DFT results

| Crystal | Symmetry | Case | Functional | Result |
|---|---|---|---|---|
| CaY2InN | P4/mmm | - | PBEsol | density of states N(E) averaged over approximately EF ± 0.4 eV 0.376 states/eV per atom; Hill shear modulus 63.93 GPa; Hill-averaged Young's modulus 151.9 GPa; elastic stiffness coefficient c11 170.2 GPa; elastic stiffness coefficient c12 50.48 GPa; elastic stiffness coefficient c13 37.19 GPa |
| Nb12Pd3In | Pmmm | neutral Nb vacancy (site 5 of 5), 32-atom cell | HSE06 | density of states N(E) averaged over approximately EF ± 0.4 eV 0.770 states/eV per atom |
| Ca2YCu4Ge4 | C2/m | Hf substituting for Ca, 1 in 6 | WC | density of states N(E) averaged over approximately EF ± 0.4 eV 0.358 states/eV per atom |
| Ca2Pd3AuSi4 | P-4m2 | V_Pd^{×} (site 1 of 3), 40-atom cell | vdW-DF3-opt1 | density of states N(E) averaged over approximately EF ± 0.4 eV 0.470 states/eV per atom |
| YNi4B | P6/mmm | - | LDA | density of states N(E) averaged over approximately EF ± 0.4 eV 0.586 states/eV per atom |
| HfPd14Al | P4/mmm | - | HSE06 | density of states N(E) averaged over approximately EF ± 0.4 eV 0.615 states/eV per atom |
| Ba2PdAu3Zn4 | P-4m2 | Ga_Au (4-fold site), 1 in 12 | r2SCAN | density of states N(E) averaged over approximately EF ± 0.4 eV 0.457 states/eV per atom |
| Zr5Te4 | I4/m | - | HISS | density of states N(E) averaged over approximately EF ± 0.4 eV 0.509 states/eV per atom |
| Mg2Au4CuSn | R-3m | - | AM05 | density of states N(E) averaged over approximately EF ± 0.4 eV 0.281 states/eV per atom |
| Eu2Sn2O7 | Fd-3m | - | vdW-DF2 | density of states N(E) averaged over approximately EF ± 0.4 eV 0.551 states/eV per atom; spin polarization near the Fermi level 99.55 %; maximum local spin moment 5.985 μB |
| Ta14WMo | P4/mmm | - | PBEsol | density of states N(E) averaged over approximately EF ± 0.4 eV 1.181 states/eV per atom |
| Sr2PtNi3Ge4 | C222 | Zn_Ni (4-fold site), 1 in 9 | r2SCAN | density of states N(E) averaged over approximately EF ± 0.4 eV 0.505 states/eV per atom |